Computed values

When CsSnSb in P63mc, no. 186 is calculated with PBEsol+D3(BJ), the formation energy is -0.37 eV per atom.

When Rb2KCu3Bi2 in R-3m is calculated with GGA-PBEsol, the formation energy is -0.04 eV per atom.

When CaSbO3 in C2/m, no. 12 is calculated with HSE06 hybrid DFT, the formation energy is -2.04 eV per atom.

When Mn7CuN2 in P4/mmm, no. 123 is calculated with GGA-PBEsol (remark: doubtful), the formation energy is -0.20 eV per atom.

We ran DFT-LDA on ordered Mg0.4Hg0.2Zn0.4Te in I-4m2, no. 119 (remark: doubtful: it includes the strain energy of another functional's geometry) and found that its formation energy is -0.49 eV per atom.

When ScRh2NiB in P4/mmm, no. 123 is calculated with GGA-PBEsol, the formation energy is -0.72 eV per atom.

When PbNa2GeO4 in I222, no. 23 is calculated with r2SCAN meta-GGA, the formation energy is -1.73 eV per atom.

We ran r²SCAN-L on TaNbPt in Fmmm, no. 69 (remark: doubtful: it includes the strain energy of another functional's geometry) and found that its formation energy is -0.38 eV per atom.

When ZrAuF6 in Fm-3m, no. 225 is calculated with SevenNet-l3i5 (machine-learned potential), the formation energy is -2.59 eV per atom.

We ran SCAN on Ga4BSbAs4 in Imm2, no. 44 (remark: doubtful: it includes the strain energy of another functional's geometry) and found that its formation energy is -0.16 eV per atom.

We ran rVV10 on C7H9NO2Se in P1, no. 1 and found that its formation energy is -0.15 eV per atom.

We ran optB86b-vdW on MgHgTe2 in Amm2 (remark: doubtful: it includes the strain energy of another functional's geometry) and found that its formation energy is -0.46 eV per atom.

When Ba2CoZnN in P4/mmm, no. 123 is calculated with rev-vdW-DF2, the formation energy is -0.41 eV per atom.

We ran rVV10 on NbMo3S7Se in P3m1, no. 156 and found that its formation energy is -0.96 eV per atom.

When Ba2Pb4TiO8 in I4/mmm is calculated with LAK, the formation energy is -2.08 eV per atom.

We ran GGA-PBEsol on Cs3TiF6 in I4/mmm, no. 139 and found that its formation energy is -2.99 eV per atom.

We ran GGA-PBEsol on Sr4MgSe5 in I4/mmm, no. 139 and found that its formation energy is -1.85 eV per atom.

In experiments on NaAlSiO4 (phase not stated), the formation enthalpy is -2092.8 kJ/mol (298 K). We ran RPA@r²SCAN on NaAlSiO4 in I-4, no. 82 and found that its formation energy is -3.05 eV per atom.

When Cs2SrZn2S4 in C2/m, no. 12 is calculated with vdW-DF2, the formation energy is -1.61 eV per atom.

We ran BEEF-vdW on Ti5ZnGa2 in I4/mmm, no. 139 (remark: doubtful: it includes the strain energy of another functional's geometry) and found that its formation energy is -0.27 eV per atom.

We ran r2SCAN meta-GGA on NiPd3Te6 in R3m, no. 160 (remark: doubtful: it includes the strain energy of another functional's geometry) and found that its formation energy is -0.28 eV per atom.

Experiment gives ZnS (phase not stated) a formation enthalpy of -202.9 kJ/mol (298 K). We ran SG4 on ZnS in P3m1 (remark: doubtful: it includes the strain energy of another functional's geometry) and found that its formation energy is -0.74 eV per atom.

When La3RuSn in Pm-3m, no. 221 is calculated with PET-OMat-S (machine-learned potential), the formation energy is -0.43 eV per atom.

We ran r2SCAN meta-GGA on cubic ScPb2TaO6 and found that its formation energy is -2.58 eV per atom.